Calculated properties

| formula | space group | case | method | remark | calculated Eg [eV] | expt. |
|---|---|---|---|---|---|---|
| MgHfNiZn | F-43m, cubic | (110)-oriented surface, 4.4 Å film | DFT-r2SCAN | - | 0.00 | - |
| SnFBr | P21/m | sheet, 1 layer | r²SCAN+rVV10 | - | 3.35 | - |
| strontium stannate (SrSnO3) | R-3c, rhombohedral | (11-20)-oriented surface, 8.6 Å film | HISS | - | 3.85 | bulk SrSnO3 (Pnma): band gap = 4.0 eV (approximate value) |
| Y5GaAl4 | P4/mmm, tetragonal | (110)-oriented surface, 5.0 Å film | DFT-HSE06 | - | 0.00 | - |
| In5AsSb4 | R-3m, rhombohedral | - | DFT-r2SCAN | - | 0.00 | - |
| La3Ir3Ga2 | Cmcm, orthorhombic | (110)-oriented surface, 7.8 Å film | DFT-HSE06 | - | 0.00 | - |
| MoPd5 | Cmmm, orthorhombic | - | MS-B86bl | - | 0.00 | - |
| WMo2Al8 | C2/m, monoclinic | (100)-oriented surface, 4.5 Å film | PBEsol+DMFT | - | 0.00 | - |
| Ca2MgSe3 | Immm, orthorhombic | (100)-oriented surface, 4.0 Å film | DFT-PBEsol | - | 2.34 | - |
| BaPt2Sb2 | C2/m, monoclinic | - | DFT-HSE06 | - | 0.00 | band gap = 0 eV (monoclinic variant of CaBe2Ge2 type, a metal, no gap) |
| MgZn2-type YbCd2 | - | (10-10)-oriented surface, 10.2 Å film | DFT-PBEsol | - | 0.00 | - |
| MnRh2Ga | Fm-3m | - | HISS | - | 0.00 | - |
| Co3Ni8 | C2/m, monoclinic | (100)-oriented surface, 11.3 Å film | HSEsol | - | 0.00 | - |
| BiGaSe3 | P21/m | (010) surface, 7.8 Å film | DFT-HSE06 | doubtful: the cells may differ in a second way, such as a distortion that only some of them made, so their differences needn't come from the stated change | 2.09 | - |
| AgIn | P2_1/m, monoclinic | (100)-oriented surface, 13.0 Å film | DFT (LDA) | - | 0.00 | - |
| CsRb4Br5 | Immm, orthorhombic | - | DFT (LDA) | - | 3.91 | - |